We ran DFT-r2SCAN on Sn3Ge2SiN8 (R3m) (ε_[1-100] = +1%, uniaxial) and found that its hole eff. mass (directional harmonic avg.) is 0.663 m₀, its strain energy Es is 1.213 meV atom⁻¹ and its axial stress under uniaxial loading (tensile positive) is 3.728 GPa.

We ran DFT-PBEsol on the rubidium hafnium oxide Rb4HfO4 (I-42m) and found that its hole eff. mass (directional harmonic avg.) is 8.391 m₀.